DFT results

## Pca2_1 ZrO2 (001) slab in vacuum (8 cation layers), polar axis [001], adsorbed species: OH⁻ (positive face) and H⁺ (negative face), 1 each per 27 Å²
LDA on r2SCAN+rVV10 geometries results
remark: not checked against measurements; rough, as the bare film leaves this phase
adsorption energy ΔE_ads of H2O on the bare slab, normalized per pair of surface charges added (negative if stabilizing): -1.935 eV

## Pca2_1 HfO2 (001) slab in vacuum (6 cation layers), c-axis polarization, 26 Å² cell, 3 H2O added to each surface, 1 H⁺ relocated from the positively poled to the negatively poled surface
one-shot HSE06 on r2SCAN+rVV10 orbitals and geometries results
remark: not checked against measurements; rough, as the bare film leaves this phase
reaction energy per cell of the bare film taking up H2O (negative when exothermic): -5.730 eV